First-principles data

* monoclinic AsBaF (C2/m), (010) surface plane, film thickness 8.9 Å: r²SCAN+rVV10 surface formation energy 0.44 J/m^2
* orthorhombic CrRh (Cmmm), (100) surface plane, film thickness 11.4 Å: r²SCAN+rVV10 surface formation energy 3.36 J/m^2